First-principles data

r²SCAN gives tetragonal ThVO4 in I4_1/amd a volume per atom of 15 Å³/atom.